According to r2SCAN+rVV10, Pt(111) [Fm3̄m]/ZnS(0001)A [P6₃mc] [4H polytype] has a d_min (film–substrate) of 2.20 angstrom and an interface dipole barrier of -0.04 eV.